A C atom (in C3H7Cl2Si; bonded to 2 H and 2 C) of the adsorbed product of the step O-H* + Si(nPr)Cl3 → O-Si(nPr)Cl2* + HCl on α-cristobalite SiO2(101) with 4.9 single silanols per nm² (coverage 0.61 per nm²) was studied in HSE06 ΔSCF on r2SCAN+rVV10 geometries (remark: its lab check passed, but had no case like this; the product may have lower forms), where its C 1s core-electron binding energy (CEBE) from the adsorbate-free substrate's vacuum level on a scale anchored to one measured line equals 290.44 eV.

Within r2SCAN ΔSCF on r2SCAN+rVV10 geometries, a C atom (bonded to 3 H and C; C-C 1.52 Å) of intact adsorbed acetylacetone (enol) on clean β-Si$_{3}$N$_{4}$(0001) surface (coverage 0.67 per nm²) (remark: its lab check passed, but had no case like this; the surface is metastable, as it has a lower form; at best metastable, as a reacted form is lower) is found to have a C 1s core-electron binding energy (CEBE) from the adsorbate-free substrate's vacuum level on a scale anchored to one measured line of 290.74 eV.

A C atom (in C6H16HfN2; bonded to 3 H and C; one of 2 alike) of the adsorbed product of the step O-H* + O-Hf(NEtMe)3* → (O)2Hf(NEtMe)2* + HNEtMe (earlier: Hf(NEtMe)4 binds at O-H and loses NEtMe as HNEtMe) on hydroxylated m-HfO$_{2}$(001) slab with 7.6 bridge-bonded OH per nm² of surface (coverage 0.95 per nm²) was studied in PBEsol ΔSCF on r2SCAN+rVV10 geometries (remark: its lab check passed, but had no case like this; the product may have lower forms), where its C 1s core-electron binding energy (CEBE) from the adsorbate-free substrate's vacuum level on a scale anchored to one measured line equals 289.49 eV.

A C atom (in C10H9Ru; bonded to 2 C and Ru, and to Ru of the surface) of reacted RuCp2 (split into C10H9Ru (on Ru) and H (on Ru)) on uncovered (0001) face of ruthenium (coverage 0.99 per nm²) was studied in r2SCAN ΔSCF on r2SCAN+rVV10 geometries (remark: its lab check passed, but had no case like this; other products may be lower), where its C 1s binding energy (referenced to the Fermi level, calibrated to one measured line) equals 284.20 eV.

A C atom (in C2H6N; bonded to 3 H and N; 1.7 Å above the adsorbate-free surface's top heavy atom) of reacted Sn(NMe2)4 (split into C6H18N3Sn (on Si) and C2H6N (on Si)) on bare Si(100) in the p(2×2) buckled-dimer reconstruction (coverage 0.85 per nm²) was studied in HSE06 ΔSCF on r2SCAN+rVV10 geometries (remark: its lab check passed, but had no case like this; other products may be lower), where its C 1s core-electron binding energy (CEBE) from the adsorbate-free substrate's vacuum level on a scale anchored to one measured line equals 290.57 eV.

A C atom (in CH3; bonded to 3 H, and to Al of the surface) of reacted SiMe3(OH) (split into C2H7OSi (on Al and O) and CH3 (on Al)) on clean α-Al$_{2}$O$_{3}$(0001) surface (coverage 0.73 per nm²) was studied in PBEsol ΔSCF on r2SCAN+rVV10 geometries (remark: its lab check passed, but had no case like this; other products may be lower), where its C 1s core-electron binding energy (CEBE) from the adsorbate-free substrate's vacuum level on a scale anchored to one measured line equals 288.27 eV.

A C atom (in C6H16NSi; bonded to H, N and 2 C; one of 2 alike) of reacted SiH3(NiPr2) (split into C6H16NSi (on Mo) and H (on Mo)) on uncovered (110) face of molybdenum (coverage 0.89 per nm²) was studied in r2SCAN ΔSCF on r2SCAN+rVV10 geometries (remark: its lab check passed, but had no case like this; other products may be lower; the hole is probably overscreened in this small cell; a charge-transfer final state, so the main line may lie higher), where its C 1s binding energy (referenced to the Fermi level, calibrated to one measured line) equals 286.00 eV.